{"compound": "bixbyite In2O3", "system": "Au-for-In substitution, charge +1, spin 1/2, on the In site with 6 O at a mean 2.18 Å, about Ci symmetry, nucleus: In with 6 O at 2.12 to 2.27 Å, 3.35 Å from the atom with the most spin, mean of 2 alike", "method": "r2SCAN on HSE06 geometries", "remark": "this charge is never the stable one; the isotropic part lacks core polarization", "isotropic part of the ¹¹⁵In hyperfine interaction [MHz]": -11.9, "b(¹¹⁵In) (A∥ = a + 2b) [MHz]": 0.09}